{"formula": "(001)-oriented ferroelectric KNbO3 film (P4mm) sandwiched between short-circuited TiC(001) electrodes", "case": "17 cation planes thick, ending in KO, rock-salt TiC strained to fit the film, abrupt single-domain model", "xc": "r²SCAN+rVV10", "remark": "not checked against measurements; the electrode is strained by up to 8.1%; carriers spilled into the film in r2SCAN+rVV10, so barriers and fields reflect a pinned band edge, not the interface", "out-of-plane zero-field polarization of the structure in the film's middle [μC/cm²]": 18.2}
{"formula": "short-circuited W(110)/Hf0.5Zr0.5O2(001)/W(110) capacitor with a polar Pca2_1 film", "case": "thickness 8 cation layers, ordered alloy, bcc-W strained to the film's in-plane lattice, single domain, abrupt interfaces, cubic fluorite as the polarization reference, top interface enriched by 1/2 O per outermost cation, polarization pointing down", "xc": "r²SCAN+rVV10", "remark": "not checked against measurements", "out-of-plane zero-field polarization of the structure in the film's middle (counted from cubic fluorite) [μC/cm²]": 58.1, "electric displacement field in the film's middle [μC/cm²]": 58.6, "out-of-plane strain in the film's middle (relative to the bulk at the same in-plane lattice) [%]": -0.2, "mean out-of-plane polar cation-anion offset in the bulk [Å]": 0.29}
{"formula": "a shorted capacitor of tetragonal (P4mm) BaTiO3 (001) between Pt(001) electrodes", "case": "17 cation planes thick, ending in BaO, fcc Pt strained to fit the film, abrupt single-domain model", "xc": "r²SCAN+rVV10", "remark": "not checked against measurements", "out-of-plane zero-field polarization of the structure in the film's middle [μC/cm²]": 38.3, "electric displacement field in the film's middle [μC/cm²]": 39.0, "out-of-plane strain in the film's middle (relative to the bulk at the same in-plane lattice) [%]": 0.4, "mean out-of-plane polar cation-anion offset in the bulk [Å]": 0.14}
{"formula": "a shorted capacitor of wurtzite AlN (0001) between Mo(110) electrodes", "case": "6 cation planes thick, bcc Mo strained to fit the film, abrupt single-domain model", "xc": "r²SCAN+rVV10", "remark": "not checked against measurements; the film is so thin that its interfaces distort its middle", "out-of-plane zero-field polarization of the structure in the film's middle (counted from the layered hexagonal structure) [μC/cm²]": 137.3, "electric displacement field in the film's middle [μC/cm²]": 139.5, "out-of-plane strain in the film's middle (relative to the bulk at the same in-plane lattice) [%]": 0.2}
{"formula": "short-circuited Mo(110)/Hf0.5Zr0.5O2(001)/Mo(110) capacitor with a polar Pca2_1 film", "case": "8 cation planes thick, ordered alloy, bcc Mo strained to fit the film, single domain, polarization counted from cubic fluorite, with Si in place of all the outermost cations at its top interface, polarized toward the top interface", "xc": "r²SCAN+rVV10", "remark": "not checked against measurements; an interface reacted", "out-of-plane zero-field polarization of the structure in the film's middle (counted from cubic fluorite) [μC/cm²]": 49.0, "electric displacement field in the film's middle [μC/cm²]": 47.2, "out-of-plane strain in the film's middle (relative to the bulk at the same in-plane lattice) [%]": 0.1}
{"formula": "shorted ferroelectric capacitor with P4mm BaTiO3(001) meeting the terminal Ir plane of IrAl(001) at both interfaces", "case": "16 cation planes thick, ending in TiO2 below and BaO above, CsCl-type IrAl strained to fit the film, abrupt single-domain model, polarized toward the top interface", "xc": "r²SCAN+rVV10", "remark": "not checked against measurements; the electrode is strained by up to 6.2%", "out-of-plane zero-field polarization of the structure in the film's middle [μC/cm²]": 37.7, "electric displacement field in the film's middle [μC/cm²]": 38.3, "out-of-plane strain in the film's middle (relative to the bulk at the same in-plane lattice) [%]": 0.4}
{"formula": "a shorted capacitor of polar (Pca21) Hf0.5Zr0.5O2 (111) between Ru(0001) electrodes", "case": "6 cation planes thick, ordered alloy, hcp Ru strained to fit the film, abrupt single-domain model, polarization counted from cubic fluorite, with La in place of all the outermost cations and 1/2 O removed for each outermost cation at its top interface, polarized away from the top interface", "xc": "r²SCAN+rVV10", "remark": "not checked against measurements", "out-of-plane zero-field polarization of the structure in the film's middle (counted from cubic fluorite) [μC/cm²]": 28.4, "electric displacement field in the film's middle [μC/cm²]": 26.9, "out-of-plane strain in the film's middle (relative to the bulk at the same in-plane lattice) [%]": 0.0, "mean out-of-plane polar cation-anion offset in the bulk [Å]": 0.17}
{"formula": "WZ AlN(0001) between W-terminated WN(0001) plates with no voltage across them", "case": "8-cation-layer film, WN electrodes (NiAs structure) strained to the film's lattice, monodomain, sharp interfaces", "xc": "r²SCAN+rVV10", "remark": "not checked against measurements", "out-of-plane zero-field polarization of the structure in the film's middle (counted from the layered hexagonal structure) [μC/cm²]": 137.1, "electric displacement field in the film's middle [μC/cm²]": 138.9, "out-of-plane strain in the film's middle (relative to the bulk at the same in-plane lattice) [%]": 0.2, "mean out-of-plane polar cation-anion offset in the bulk [Å]": 0.59}
{"formula": "wurtzite-structured Al0.67Sc0.33N(0001) thin film with rhenium (0001) top and bottom electrodes shorted together", "case": "thickness: 8 cation planes, alloy ordering: zigzag chains of the minority cation, electrodes: hcp Re strained to the film, model: abrupt, single-domain", "xc": "r²SCAN+rVV10", "remark": "not checked against measurements", "out-of-plane zero-field polarization of the structure in the film's middle (counted from the layered hexagonal structure) [μC/cm²]": 107.7, "electric displacement field in the film's middle [μC/cm²]": 107.9, "out-of-plane strain in the film's middle (relative to the bulk at the same in-plane lattice) [%]": 0.3, "mean out-of-plane polar cation-anion offset in the bulk [Å]": 0.50}
{"formula": "metal-ferroelectric-metal stack of (001)-oriented P4mm BaTiO3 and Ir(001) electrodes at zero bias", "case": "16 cation planes thick, ending in TiO2 below and BaO above, fcc Ir strained to fit the film, abrupt single-domain model, polarized toward the top interface", "xc": "r²SCAN+rVV10", "remark": "not checked against measurements", "out-of-plane zero-field polarization of the structure in the film's middle [μC/cm²]": 38.9, "electric displacement field in the film's middle [μC/cm²]": 39.8, "out-of-plane strain in the film's middle (relative to the bulk at the same in-plane lattice) [%]": 0.5, "mean out-of-plane polar cation-anion offset in the bulk [Å]": 0.14}
{"formula": "wurtzite Zn0.67Mg0.33O(0001) thin-film capacitor with its top and bottom Al(111) electrodes shorted together", "case": "8 cation planes thick, ordered alloy with zigzag chains of the rarer cation, fcc Al strained to fit the film, single domain", "xc": "r²SCAN+rVV10", "remark": "not checked against measurements; an electrode reconstructed; an interface reacted; carriers spilled into the film in r2SCAN+rVV10, so barriers and fields reflect a pinned band edge, not the interface", "out-of-plane zero-field polarization of the structure in the film's middle (counted from the layered hexagonal structure) [μC/cm²]": 82.9, "electric displacement field in the film's middle [μC/cm²]": 82.8}
{"formula": "a shorted capacitor of wurtzite Zn0.67Mg0.33O (0001) between Pt(111) electrodes", "case": "8 cation planes thick, ordered alloy with zigzag chains of the rarer cation, fcc Pt strained to fit the film, abrupt single-domain model", "xc": "r²SCAN+rVV10", "remark": "not checked against measurements", "out-of-plane zero-field polarization of the structure in the film's middle (counted from the layered hexagonal structure) [μC/cm²]": 84.2, "electric displacement field in the film's middle [μC/cm²]": 85.4, "out-of-plane strain in the film's middle (relative to the bulk at the same in-plane lattice) [%]": 0.2, "mean out-of-plane polar cation-anion offset in the bulk [Å]": 0.61}
{"formula": "a shorted capacitor of tetragonal (P4mm) PbTiO3 (001) between Pt(001) electrodes", "case": "13 cation planes thick, ending in TiO2, fcc Pt strained to fit the film, abrupt single-domain model", "xc": "r²SCAN+rVV10", "remark": "not checked against measurements; a band edge is near the Fermi level in r2SCAN+rVV10, so carriers may spill into the film", "out-of-plane zero-field polarization of the structure in the film's middle [μC/cm²]": 83.5, "electric displacement field in the film's middle [μC/cm²]": 82.2}
{"formula": "a shorted capacitor of tetragonal (P4mm) KNbO3 (001) between RuO2-ended SrRuO3(001) electrodes", "case": "17 cation planes thick, ending in KO, cubic perovskite SrRuO3 strained to fit the film, abrupt single-domain model", "xc": "r²SCAN+rVV10", "remark": "not checked against measurements", "out-of-plane zero-field polarization of the structure in the film's middle [μC/cm²]": 26.5, "out-of-plane strain in the film's middle (relative to the bulk at the same in-plane lattice) [%]": -0.9, "mean out-of-plane polar cation-anion offset in the bulk [Å]": 0.14}
{"formula": "wurtzite AlN(0001) film sandwiched between Ti-terminated TiN(111) electrodes under short-circuit conditions", "case": "8 cation layers, mismatch taken up by straining the rock-salt TiN, abrupt interfaces, no domain walls", "xc": "r²SCAN+rVV10", "remark": "not checked against measurements", "out-of-plane zero-field polarization of the structure in the film's middle (counted from the layered hexagonal structure) [μC/cm²]": 136.2, "out-of-plane strain in the film's middle (relative to the bulk at the same in-plane lattice) [%]": 0.1, "mean out-of-plane polar cation-anion offset in the bulk [Å]": 0.59}
{"formula": "polar orthorhombic Hf0.5Zr0.5O2(111) thin film (space group Pca2_1) with rhodium (111) top and bottom electrodes shorted together", "case": "8 cation layers thick, ordered alloy, fcc Rh strained to match the film, abrupt interfaces, single domain, polarization relative to cubic fluorite", "xc": "r²SCAN+rVV10", "remark": "not checked against measurements", "out-of-plane zero-field polarization of the structure in the film's middle (counted from cubic fluorite) [μC/cm²]": 33.1, "electric displacement field in the film's middle [μC/cm²]": 33.3, "out-of-plane strain in the film's middle (relative to the bulk at the same in-plane lattice) [%]": 0.0, "mean out-of-plane polar cation-anion offset in the bulk [Å]": 0.17}